First-principles data

tetragonal MnNiN$_{2}$ (I$\bar{4}$2d), (110) facet, 6.0 Å thick; HSE (remark: doubtful: it includes the strain energy of another functional's geometry); surface formation energy: 1.16 J/m^2
SrPtSb (P-6m2), (11-20) surface, 9.0 Å film; DFT-LDA (remark: doubtful: it includes the strain energy of another functional's geometry); surface formation energy: 1.02 J/m^2
tetragonal Cu$_{8}$In (I4/mmm), (100) facet, 7.8 Å thick; PET-MAD-S 1.6 (machine-learned potential); surface formation energy: 1.63 J/m^2
monoclinic Ta$_{4}$WC$_{5}$ (C2/m), (100) facet, 4.5 Å thick; MACE-MPA-0 (machine-learned potential); surface formation energy: 3.11 J/m^2